{"compound": "Cs₂ZrI₆", "space_group": "Fm-3m, cubic", "method": "r²SCAN", "cell volume per atom [Å^3/atom]": 46.0}
{"compound": "Lu₂YB₆", "space_group": "P6/mmm, hexagonal", "method": "r²SCAN", "formation energy [eV atom⁻¹]": -0.72}
{"compound": "BaZn2Ga2", "space_group": "I4/mmm", "method": "r²SCAN", "cell volume per atom [Å^3/atom]": 22.0}
{"compound": "YAg2BiSe4", "space_group": "Imma", "method": "HSE06", "calculated electronic band gap [eV]": 0.98}
{"compound": "CaNH", "space_group": "Pnma, orthorhombic", "method": "PBE", "cell volume per atom [Å^3/atom]": 12.0}
{"compound": "K₂MgCoF₆", "space_group": "Fm-3m, cubic", "method": "r²SCAN", "calculated density [g/cm^3]": 3.52, "decomposition energy (negative if stable) [meV atom⁻¹]": 4, "E_coh [eV atom⁻¹]": 4.44}
{"compound": "tetragonal MgH₂", "measured": "density 1.45 g/cm³, cohesive energy 658.3 kJ/mol, or 2.274 eV per atom (enthalpy of atomisation at 298 K)", "method": "r²SCAN", "calculated density [g/cm^3]": 1.45, "decomposition energy (negative if stable) [meV atom⁻¹]": -265, "E_coh [eV atom⁻¹]": 2.39}
{"compound": "Cu5Ni2O8", "space_group": "Immm", "method": "a learned potential, which relaxed it where DFT didn't", "volume from machine-learning force field relaxation without DFT refinement [Å^3/atom]": 11.85, "formation energy from geometry optimization with a machine learning interatomic potential alone [eV atom⁻¹]": -0.729, "MLIP hull distance at the MLIP-optimized geometry [meV atom⁻¹]": 126}
{"compound": "FeWN₂", "space_group": "P6₃/mmc, hexagonal", "method": "HSE06", "calculated electronic band gap [eV]": 0.64}
{"compound": "Mg₄ZnSnSb₂", "space_group": "R3m, rhombohedral", "method": "vdW-DF-cx", "formation energy [eV atom⁻¹]": -0.22}
{"compound": "Mn₂CrHf₂N₅", "space_group": "R3m, rhombohedral", "method": "r2SCAN+rVV10", "cell volume per atom [Å^3/atom]": 11.5}
{"compound": "Cr₂GeS₄", "space_group": "Ima2, orthorhombic", "method": "r²SCAN", "calculated smallest valence-to-conduction band separation at the same k-point [eV]": 0.27}
{"compound": "TiSn₂O₄", "space_group": "P4₂/mbc, tetragonal", "method": "r²SCAN", "ε_∞ (r2SCAN)": 6.60}
{"compound": "Pd₂Sn", "space_group": "Pnma, orthorhombic", "method": "the RPA on formation and cohesion (on PBEsol's orbitals)", "remark": "from white Sn", "formation energy in the random phase approximation [eV atom⁻¹]": -0.63}
{"compound": "Mg₇Zr₂S₁₁", "space_group": "C2/m, monoclinic", "method": "r2SCAN+rVV10", "calculated electronic band gap [eV]": 1.90}
{"compound": "LiCu2P", "space_group": "P-3m1", "method": "r²SCAN", "formation energy [eV atom⁻¹]": -0.33}